Simulation summary

Calculations on the tetragonal (P42/nmc) phase of ZrO<sub>2</sub> doped with Ag on 6.25% of cation sites, with 4.69% of the O sites vacant for charge compensation (cell and ions relaxed to zero stress, single Zr<sub>30</sub>Ag<sub>2</sub>O<sub>61</sub> SQS cell) with HSE06 on r²SCAN+rVV10 geometries (remark: the same calculation in r2SCAN+rVV10 missed its lab check) yield an energy relative to the monoclinic phase of 32.7 meV per formula unit.